Calculated properties

Q: What does HISS + transition-state theory with r2SCAN prefactors give for a molecule of H₂ occupying an interstice in an amorphous oxide of In and Ga in the atomic ratio 3:1 (mean over sites beside voids) (remark: a learned potential made the glass; not checked against measurements)?
A: The log10 of the lowest-barrier hop's rate per second (charge 0, H2 moves to another place, at 100 °C) is 2.2, the log10 of the lowest-barrier hop's rate per second (charge 0, H2 moves to another place, at 250 °C) is 5.2 and the log10 of the lowest-barrier hop's rate per second (charge 0, H2 moves to another place, at 400 °C) is 6.8.

Task: estimate the rev-vdW-DF2//r2SCAN+rVV10 result for ZrCl₄/aminated m-HfO₂(001) (3.8 μ-NH₂ and 3.8 μ-OH per nm²) (coverage 0.95 per nm², intact) (remark: not checked against measurements; the surface is metastable, as it has a lower form).
Answer: adsorption energy (negative if bound) -1.95 eV

Task: estimate the r2SCAN+rVV10 result for an inhibitor layer of butanethiol (bound by BuSH + OH* → C4H9S* + H2O) on amorphous InGaZnO4 with 6.9 OH per nm² (1.16 nm² cell, 0.9 molecules per nm²) (remark: one patch of a glass that a learned potential made; the slab has a lower form).
Answer: fraction of the surface covered by the molecules' van der Waals spheres 0.29, diameter of the widest opening 7.3 Å and mean height of the molecules' top atoms above the surface 2.5 Å

Q: What does PBEsol ΔSCF on r2SCAN+rVV10 geometries give for an O atom (in C5MoO5; bonded to C; O-C 1.15 Å; one of 3 alike) of reacted Mo(CO)6 (split into C5MoO5 (on Si) and CO (on Si)) on bare (100)-oriented silicon surface with asymmetric dimers in a primitive (2×2) pattern (coverage 0.85 per nm²) (remark: not checked against measurements; other products may be lower)?
A: The core-level O 1s binding-energy shift (relative to O bonded to C in gaseous hexacarbonylmolybdenum) is -1.56 eV.